Measurements on InP (F-43m) find a band gap of 1.42 eV (zincblende, direct). At the HSE06@PBE level, zinc blende InP (F-43m) shows a calculated VBM–CBM gap of 1.32 eV.